DFT results

[rev-vdW-DF2] Al2In2Sb3N in Cmm2: E_mix (ref. In4Sb3N and Al4Sb3N, both P-43m) = -20.24 meV atom⁻¹
[DFT-r2SCAN] In3AlSb3N in R3m, No. 160: E_mix (ref. In4Sb3N and Al4Sb3N, both P-43m) = -15.39 meV atom⁻¹